Simulation summary

GGA-PBE run on hexagonal SrCuSi (P63/mmc) finished: calculated VBM–CBM gap = 0.0 eV
r²SCAN run on tetragonal NaPb7S8 (P4/mmm) finished: calculated VBM–CBM gap = 0.0 eV
HSE run on rhombohedral PBr3 (R-3) finished: calculated VBM–CBM gap = 3.9 eV
r²SCAN run on tetragonal CuGaSnSe4 (I-4) finished: calculated VBM–CBM gap = 0.8 eV; vs observed: CuGaSnSe4 (tetragonal): band gap 1.42 eV